Y2Co2Se5 (C2/m, no. 12) by r2SCAN+rVV10 -> calculated energy band gap 1.08 eV
Be2Sb2O7 (P-1, no. 2) by DFT-HSE06 -> calculated energy band gap 3.11 eV
CrTiSe2 (P-3m1) by DFT-r2SCAN -> calculated energy band gap 0.00 eV
Ba3SrTi2Re2O12 (Pn-3m) by r2SCANh -> calculated energy band gap 0.71 eV